First-principles data

At the ωB97M-V/SMD//B3LYP-D4 level, the first transition state in the aqueous cleavage of the Si-Cl bond of Si(SiH3)3-Cl (a cluster model of silicon after a halogen's etch) by HF (2 further explicit waters, etchant at 1 mol/L, associative path; at this point: Si-F forms and H transfer) shows a Si-Cl Wiberg bond order (bond to the leaving group) of 0.61, an intrinsic atomic orbital charge on the central Si of 0.28 e, an intrinsic atomic orbital charge on the leaving Cl of -0.50 e and a Si-F Wiberg bond order (forming bond) of 0.16.